Compound  Space group  Case  Theory  Result
Tc2VLiO6  R3  -  r2SCAN  crystal density 5.66 g cm⁻³; formation energy ΔE_cp relative to the most competing phases 47 meV per atom; E_coh 5.58 eV/atom
KPt2AlO6  P-31m  -  r²SCAN+rVV10  calculated band gap 2.79 eV
KNaMgTe2  C2/m  -  PBE  heat of formation -0.98 eV/atom
LaFe2Pt3  P6/mmm  -  r2SCAN  V/N 17.8 Å^3/atom
CdNi3S4  Pm-3n  -  r2SCAN  magnetic moment 0.00 μ_B/atom
Be2BrF3  Ima2  -  r2SCAN  crystal density 2.48 g cm⁻³
LaNiO3H  Pmc21  -  r²SCAN+U  V/N 10.8 Å^3/atom
CrAlO3  R32  element: Cr  PBEsol+U+V (U and V by linear response)  highest PBEsol+U+V on-site magnetic moment 2.46 μ_B